First-principles data

| Crystal | Symmetry | System | Method | Adsorption energy of CH calculated with the r²SCAN functional [eV] |
|---|---|---|---|---|
| (221) MgPd5Hg2 surface | #65 | slab: large | DFT-r2SCAN | 1.93 |